## tetragonal perovskite PTO, point defect H_O, 1b site, CN = 1 (Ti), d_avg = 1.76 Å
DFT (r2SCAN) results
closest hydrogen–titanium distance, charge state +1: 1.79 angstrom
H dopant offset from the lattice site at q = +1: 0.28 angstrom
closest hydrogen–titanium distance, charge state 0: 1.88 angstrom
H dopant offset from the lattice site at q = 0: 0.12 angstrom

## a-Y2O3/a-SiO2 stack, interface ID: 1
HISS results
remark: one small model of the interface; the same calculation in HSE06 missed its lab check
VB offset (positive when the VBM of a-Y2O3 lies above that of a-SiO2): 1.65 eV
conduction band step going from amorphous Y2O3 up to amorphous SiO2: 1.01 eV

## gaseous SbPhCl2
PBE0-D3(BJ) results
molecular dipole moment: 3.42 D
energy of the highest-lying occupied molecular orbital: -7.67 eV
theoretical H-L gap: 5.75 eV
ZPE correction to the electronic energy: 243.9 kJ/mol
molar entropy under standard conditions of pressure, 298 K: 420 J/(mol K)
wavenumber of the strongest IR-active mode in the harmonic approximation: 350 cm⁻¹

## amorphous mixed oxide of indium, gallium and zinc in the atomic proportions 4:1:1, O atom (bonded to 2 In, 1 Ga and 1 Zn at 1.91 to 2.15 Å), non-defective cell, melt-quench realization 2
LAK on r2SCAN geometries results
remark: such values missed their lab check; a learned potential made the glass
¹⁷O quadrupolar coupling constant C_Q: 2.91 MHz